Computed values

harmonic transition-state theory on optB88-vdW//rev-vdW-DF2 predicts that the reaction CH2OH* → CH2* + OH* on Si-terminated MnP-type RhSi(011) (axes b < a < c) (remark: the same calculation in rev-vdW-DF2 missed its lab check on barriers) has a log10(k_f/s⁻¹) at 200 °C of 7.9, a log10(k_f/s⁻¹) at 300 °C of 8.6, a log10(k_f/s⁻¹) at 400 °C of 9.1 and a log10(k_rev/s⁻¹) at 300 °C, per site at unit coverages of -1.9.
harmonic transition-state theory on r2SCAN+rVV10//rev-vdW-DF2 gives the elementary step CH3CH(CH3)O* → CH3CHCH3* + O* on the Al-terminated (110) surface of γ-TiAl (remark: the same calculation in rev-vdW-DF2 missed its lab check on barriers; the slab's lower magnetic state isn't used) a log10(k_f/s⁻¹) at 200 °C of 3.7, a log10(k_f/s⁻¹) at 300 °C of 5.5, a log10(k_f/s⁻¹) at 400 °C of 6.7 and a log10(k_rev/s⁻¹) at 300 °C, per site at unit coverages of -2.5.
harmonic transition-state theory on r2SCAN+rVV10//rev-vdW-DF2 gives the O-transfer step from adsorbed COOH to the Rh(111) surface, COOH* → COH* + O* (remark: the same calculation in rev-vdW-DF2 missed its lab check on barriers; the slab's lower magnetic state isn't used) a log10(k_f/s⁻¹) at 200 °C of -3.4, a log10(k_f/s⁻¹) at 300 °C of -0.6, a log10(k_f/s⁻¹) at 400 °C of 1.4 and a log10(k_rev/s⁻¹) at 300 °C, per site at unit coverages of -2.5.
harmonic transition-state theory on r2SCAN+rVV10//rev-vdW-DF2 predicts that the reaction Mo((CH3)3CN)2(N(CH3)2)2* + H* → Mo((CH3)3CN)2(N(CH3)2)* + HN(CH3)2* on Mo(110) (remark: the same calculation in rev-vdW-DF2 missed its lab check on barriers; only an estimate, as no saddle converged) has a lg(k_f/s⁻¹) at 200 °C, site-normalised, unit coverages of -5.8, a lg(k_f/s⁻¹) at 300 °C, site-normalised, unit coverages of -2.4, a lg(k_f/s⁻¹) at 400 °C, site-normalised, unit coverages of 0.0 and a log10(k_rev/s⁻¹) at 300 °C, per site at unit coverages of -5.4.